Crystal  Symmetry  Case  Theory  Remark  Result
Nb2MoO8  Cmm2  -  HSE06  -  computed direct band gap 3.063 eV
Y5CoHg4  P4/mmm  -  HSE06  -  net magnetization 0.07 Bohr magnetons per atom
Ba2CaF6  I4/mmm  -  PET-MAD-S 1.6 (machine-learned potential)  -  heat of formation -4.13 eV per atom
W2Ru2Cu3Ni  Pmmm  -  r2SCAN+rVV10  -  density of states N(E) averaged over approximately EF ± 0.4 eV 0.716 states/eV per atom
Pb5SnS5Se  Pm  -  r²SCAN  -  volume 27.0 Å^3/atom
LiCu2TaSeS3  Ima2  -  r²SCAN  -  average electron effective mass 1.05 m_0
Hf2Ir2Co2InGa  P-4m2  -  WC  -  net magnetization 0.25 Bohr magnetons per atom
IrNi3Ge2Si2  Pm  +1.2% axial strain in the [001] direction  PET-OMat-S (machine-learned potential)  -  strain energy per atom 0.689 meV/atom; uniaxial normal stress (compression negative) 1.376 GPa
MgAl2Te4  Ama2  -  r²SCAN  -  average electron effective mass 0.22 m_0
CrSi  P213  -1.5% biaxial strain in the (111) plane  r²SCAN  -  density of states N(E) averaged over approximately EF ± 0.2 eV 0.953 states/eV per atom; avg. in-plane stress (+ = tension) -7.163 GPa
InScAl2N4  P3m1  -  mBJ  -  average electron effective mass 0.42 m_0
Y2CoNi4Sn3  P-4m2  -  optB88-vdW  -  computed band gap Eg 0.00 eV
ZnAuAg3  Cm  ordering with Cm symmetry, 56% of pairs unlike  PBEsol  -  density of states N(E) averaged over approximately EF ± 0.4 eV 0.270 states/eV per atom; energy relative to the Cm ordering with 100% unlike pairs 11.12 meV/atom
CoAg2Sb8  P-1  cell parameters taken from CoNi2Sb8  BEEF-vdW  -  density of states N(E) averaged over approximately EF ± 0.4 eV 0.437 states/eV per atom
AuInSTe  R3m  -  PBEsol  -  heat of formation -0.17 eV per atom
CdHgZn2S4  Aem2  -  PBEsol  -  volume 22.0 Å^3/atom
Ba2Cu2BiAs  P-6m2  under 1 GPa pressure  SevenNet-l3i5 (machine-learned potential)  -  volume 27.8 Å^3/atom
Mg2MoO4  C2/c  -  r²SCAN  -  volumetric mass density 3.100 g cm⁻³; mean nearest-neighbor separation 1.927 Å; unit cell dimension a 8.841 Å; unit-cell parameter b 9.673 Å; length of lattice vector c 5.293 Å; conventional-cell β 99.19 °
NiCdF6  R-3  -  HSE06  -  computed direct band gap 3.855 eV; hole effective mass mh* harmonically averaged over directions 3.268 m_0
hexaiodobenzene (C6I6)  -  -  HSE06+D3  -  minimum distance from I to its nearest neighbors 2.088 Å; first-shell I bond distance (max.) 2.091 Å
Sc2In2GaN5  R3m  under 20 GPa pressure  SCAN  -  average electron effective mass 0.56 m_0
CdCr2VO6  R3  -  r²SCAN  doubtful: the cells may differ in a second way, such as a distortion that only some of them made, so their differences needn't come from the stated change  mean nearest-neighbor separation 1.959 Å; minimum distance from O to its nearest neighbors 1.915 Å
Mn2Fe2Pt4Ni5  Cm  -  PBEsol  -  volume 12.5 Å^3/atom
C8H8ClNO6  P-1  under 6 GPa pressure  rVV10  doubtful  hole effective mass mh* harmonically averaged over directions 2.948 m_0
1T-tantalum disulfide  -  -2.25% axial strain in the [11-20] direction  PBEsol  -  computed band gap Eg 0.00 eV
tin carbide  R-3m  -  TPSS  -  density of states N(E) averaged over approximately EF ± 0.2 eV 0.137 states/eV per atom
CuCdGe2As4  I-4  -  PBEsol  -  heat of formation 0.00 eV per atom
AgScF4  P4/mmm  -  PET-MAD-S 1.6+D3(BJ) (machine-learned potential)  without LO-TO splitting  highest phonon wavenumber at q = 0 (without LO–TO splitting) 473 cm⁻¹
MgSnO2  I4mm  -  rev-vdW-DF2  -  hole effective mass mh* harmonically averaged over directions 0.956 m_0; shear modulus (VRH average) 23.16 GPa; Hill Young's modulus EH 61.93 GPa; C11 108.3 GPa; C12 99.41 GPa
hexalithium uranate  R-3m  +2% (0001) biaxial strain  PBEsol  doubtful  hole effective mass mh* harmonically averaged over directions 2.431 m_0
FePd2Rh  I-4m2  -  r²SCAN  -  density of states N(E) averaged over approximately EF ± 0.2 eV 0.904 states/eV per atom; ⟨vF⟩ 2.939 10⁵ m/s; spin polarisation near the Fermi level -42.56 %; maximum local spin moment 3.439 μB
sodium niobate  P4mm  +3.6% shear, axes [001] and [110]  GLLB-SC  doubtful  hole effective mass mh* harmonically averaged over directions 1.864 m_0